First-principles data

amorphous SiO$_{2}$/HfO$_{2}$ with a mixed-oxide dipole layer (75% Mo, 25% Ta) | r2SCAN (remark: a learned potential made the glass) | added thickness 4.20 Å | formation energy per cation from the crystalline oxide 0.000 eV
amorphous SiO$_{2}$/HfO$_{2}$ with a mixed-oxide dipole layer (75% Lu, 25% Dy) | r2SCAN (remark: a learned potential made the glass) | added thickness 2.45 Å | formation energy per cation from the crystalline oxide 0.097 eV
amorphous SiO$_{2}$/HfO$_{2}$ with a mixed-oxide dipole layer (75% Cs, 25% P) | r2SCAN (remark: a learned potential made the glass) | added thickness 3.91 Å | formation energy per cation from the crystalline oxide -1.89 eV
amorphous SiO$_{2}$/HfO$_{2}$ with a mixed-oxide dipole layer (75% Zr, 25% Mg) | r2SCAN (remark: a learned potential made the glass) | added thickness 2.31 Å | formation energy per cation from the crystalline oxide 0.310 eV
amorphous SiO2/HfO2 with an oxide layer of B | r2SCAN (remark: a learned potential made the glass) | added thickness 2.22 Å | formation energy per cation from the crystalline oxide 0.133 eV
amorphous SiO2/HfO2 with an oxide layer of 50% Cs and 50% Zr | r2SCAN (remark: a learned potential made the glass) | added thickness 3.27 Å | formation energy per cation from the crystalline oxide -0.776 eV
amorphous SiO$_{2}$/HfO$_{2}$ with a mixed-oxide dipole layer (75% Cs, 25% Sm) | r2SCAN (remark: a learned potential made the glass) | added thickness 3.65 Å | formation energy per cation from the crystalline oxide -1.32 eV
amorphous SiO$_{2}$/HfO$_{2}$ with a mixed-oxide dipole layer (75% Al, 25% Lu) | r2SCAN (remark: a learned potential made the glass) | added thickness 2.08 Å | formation energy per cation from the crystalline oxide 0.330 eV
amorphous SiO2/HfO2 with an oxide layer of 50% Al and 50% Nb | r2SCAN (remark: a learned potential made the glass) | added thickness 2.68 Å | formation energy per cation from the crystalline oxide 0.207 eV
amorphous SiO2/HfO2 with an oxide layer of 50% Li and 50% Zr | r2SCAN (remark: a learned potential made the glass) | added thickness 1.78 Å | formation energy per cation from the crystalline oxide -0.191 eV
amorphous SiO2/HfO2 with an oxide layer of 50% B and 50% Be | r2SCAN (remark: a learned potential made the glass) | added thickness 1.63 Å | formation energy per cation from the crystalline oxide 0.317 eV
amorphous SiO$_{2}$/HfO$_{2}$ with a mixed-oxide dipole layer (75% Ta, 25% Ge) | r2SCAN (remark: a learned potential made the glass) | added thickness 3.21 Å | formation energy per cation from the crystalline oxide 0.239 eV
amorphous SiO$_{2}$/HfO$_{2}$ with a mixed-oxide dipole layer (75% Na, 25% Ba) | r2SCAN (remark: a learned potential made the glass) | added thickness 2.00 Å | formation energy per cation from the crystalline oxide -1.28 eV